Task: estimate the r²SCAN, from the Fermi surface result for In4PbBi3 [I4/mcm, #140].
Answer: mean plasma frequency 3.83 eV

Q: What does r²SCAN+rVV10 give for MgHgZn2Se4 [I-42m, #121]?
A: The shear modulus is 21 GPa and the Young's modulus is 55 GPa.

Q: What does DFT (r2SCAN) give for VMo2Re [Immm, #71]?
A: The shear modulus is 139 GPa and the Young's modulus is 359 GPa.

Q: What does DFT (r2SCAN) give for the (221) surface of Hf2NbAl [Cmcm]?
A: The surface energy is 2.00 J/m².

Q: What does Boltzmann equation in r²SCAN+rVV10 give for Hg2CdS3 [Cc, #9]?
A: The mean width of the phonons, as a share of their frequency, at 300 K by the Boltzmann equation in r2SCAN is 9.54 %.

Task: estimate the r²SCAN+rVV10 result for Zr3WN6 [Iba2, #45].
Answer: bulk modulus 169 GPa

Q: What does GW (G0W0 from r²SCAN) give for ErSiO [R-3m, #166] (start: r²SCAN) (remark: 4f levels left out)?
A: The computed band gap is 1.41 eV.

Task: estimate the DFT (r2SCAN) result for a (201)-oriented BaPd2Sn surface [Pnma, #62].
Answer: work function 3.18 eV

Q: What does DFT (r2SCAN) give for TcSb2 [Pnnm]?
A: The density is 8.42 g/cm³, the energy above competing phases is 38 meV/atom, the cohesive energy is 3.84 eV/atom and the states at Fermi level is 0.31 per eV per atom.

Q: What does Boltzmann equation in r²SCAN, with Al's mass set to 69.7 give for Ag2GaAlS4 [I-4] (temperature: 300, mass of: Al, mass: 69.7)?
A: The mean lattice thermal conductivity at 300 K by the Boltzmann equation in r2SCAN, with one element's mass changed is 1.04 W/(m K), the lattice thermal conductivity in its best direction at 300 K by the Boltzmann equation in r2SCAN, with one element's mass changed is 1.11 W/(m K), the lattice thermal conductivity in its worst direction at 300 K by the Boltzmann equation in r2SCAN, with one element's mass changed is 0.92 W/(m K), the ratio of the best direction's lattice thermal conductivity to the worst's at 300 K by the Boltzmann equation in r2SCAN, with one element's mass changed is 1.20, the mean lattice thermal conductivity with one isotope of each element at 300 K by the Boltzmann equation in r2SCAN, with one element's mass changed is 1.05 W/(m K) and the mean width of the phonons, as a share of their frequency, at 300 K by the Boltzmann equation in r2SCAN, with one element's mass changed is 3.66 %.

Task: estimate the G0W0 from r²SCAN result for BaPdSn [Pnma, #62] (start: r²SCAN).
Answer: lifetime of electrons at 2 eV by G0W0 8.4 fs, inelastic mean free path of electrons at 2 eV by G0W0 2.1 nm, lifetime of holes at 2 eV by G0W0 6.9 fs, inelastic mean free path of holes at 2 eV by G0W0 1.7 nm and inelastic mean free path of electrons at 5 eV by G0W0 0.8 nm

Task: estimate the an independent-particle absorption spectrum (r²SCAN, shifted to HSE06's gap) result for AgIn2AsTe2 [I-4m2, #119].
Answer: computed height of the onset of absorption above the band gap 0.06 eV, birefringence at 589 nm 0.517 and refractive index at 589 nm 3.35